According to EAM (force field), TaPtCu (P6̄m2) has an elastic stiffness coefficient c44 of 21.90 GPa, a Poisson's ratio (Voigt–Reuss–Hill average) of 0.392, an aggregate compressional wave velocity V_P of 3.567 km/s, a v_t (polycrystal) of 1.502 km/s and a θ_D from the mean sound velocity of 205.1 K.
According to PET-MAD-S 1.6+D3(BJ) (machine-learned potential), LaHI₂ (R3m) has an elastic stiffness coefficient c44 of 6.09 GPa and a Poisson's ratio (Voigt–Reuss–Hill average) of 0.243.
According to DFT-PBEsol, HfZn₃ (Pm3̄m) has an elastic stiffness coefficient c44 of 81.25 GPa, a Poisson's ratio (Voigt–Reuss–Hill average) of 0.313, an aggregate compressional wave velocity V_P of 4.253 km/s, a v_t (polycrystal) of 2.219 km/s and a θ_D from the mean sound velocity of 295.2 K.
According to PET-OMAD-S (machine-learned potential), Ti2RhAl3 (P3m1) has an elastic stiffness coefficient c44 of 42.52 GPa, a Poisson's ratio (Voigt–Reuss–Hill average) of 0.343, an aggregate compressional wave velocity V_P of 5.737 km/s, a v_t (polycrystal) of 2.803 km/s and a θ_D from the mean sound velocity of 375.2 K.